Simulation summary

BaHfAs$_{2}$O$_{8}$ [P$\bar{3}$m1] / CHGNet 0.3.0 (machine-learned potential) / c$_{44}$ 21.43 GPa / VRH Poisson's ratio 0.420 / longitudinal sound speed in the polycrystalline material 3.709 km s⁻¹ / S-wave velocity of the polycrystalline material 1.377 km s⁻¹ / Debye temperature from elastic constants 180.7 K
gallium diiodide [Cm] / LDA / calculated band gap 2.22 eV
AlGaTe$_{2}$ [Cm], +1.5% biaxial strain in the (001) plane / rVV10 (remark: doubtful: the gap is so narrow that the bands may be inverted) / effective mass of electrons 0.07 m0
K$_{2}$TaNbO$_{6}$ [Cm] / TASK / effective mass of electrons 0.66 m0
Ta$_{2}$Nb$_{2}$Ni$_{5}$ [Immm] / SCAN+rVV10 / calculated band gap 0.00 eV
Na$_{2}$ZnSnCl$_{6}$ [R3] / PBEsol / volume per atom 24.3 Å3/atom
C$_{5}$H$_{4}$N$_{2}$O$_{3}$S$_{2}$ [P$\bar{1}$] / HSE06+D3(BJ) / calculated band gap 3.10 eV
FeZrF6 [P4/mmm], P4/mmm order with 67% unlike pairs / r2SCAN / volume per atom 17.1 Å3/atom